CHCCHCHCO adsorbed on Ir(100) was studied in rev-vdW-DF2, where its nearest surface Ir distance from adsorbate C equals 2.03 Å, its intramolecular C–H bond length of the adsorbed species equals 1.10 Å, its max. C-C bond length (adsorbate) equals 1.52 Å and its intramolecular C–O bond length of the adsorbed species equals 1.20 Å.